DFT results

At the r2SCAN+U level, orthorhombic Cr2F5 (Imma) shows a computed E_g^dir of 2.50 eV. According to r2SCAN meta-GGA, monoclinic CeBC (C2/m) has an atomic volume of 14.4 Å³/atom. At the r2SCAN+U level, monoclinic FeAsO4 (Cc) shows a theoretical density of 2.98 g/cm3 and an energy relative to the most stable decomposition products of 47 meV per atom. Measurements on FeAsO4 (monoclinic, P21/c) find a density of 4.32 g/cm³ (single crystal, specific gravity). At the r2SCAN meta-GGA level, YCu4O8Cl (I4/mmm) (element: Li) shows a mean binding energy of lithium atoms occupying interstitial voids of 4.88 eV atom⁻¹, an average Li intercalation voltage of 4.88 V, a volume expansion upon Li insertion of 0.4 %, a lithium atoms accommodated per host formula unit of 1 and an energy above competing phases after full Li insertion of 140 meV per atom.